DFT results

crystal, symmetry, theory, remark, ΔE relative to P-62m [meV per atom]
Ti2Ge, I4/mmm, vdW-DF-cx, doubtful: it includes the strain energy of another functional's geometry, 26.10
ZrTiSi, P4/nmm, SCAN, doubtful: it includes the strain energy of another functional's geometry, 25.98